HfNb₂In in P4/mmm; OFR2; formation energy -0.07 eV per atom
Co₂MnAl₄ in I4mm; vdW-DF-cx (remark: not the ground state; doubtful: it includes the strain energy of another functional's geometry); formation energy -0.25 eV per atom